compound  symmetry  system  theory  remark  surface energy σ [J/m2]
orthorhombic Cd15 Pd1 Te15  Pmn21  (121) face  r²SCAN  -  0.3
Si3O6S  P21  (001) surface  r²SCAN  may be polar  1.6
monoclinic Mo12 N21 Sc4  Cm  (001) face  GGA-PBEsol  -  2.0
monoclinic B7 F64 Fe1 Sb8  Pm  (20-1) face  r²SCAN+rVV10  -  0.2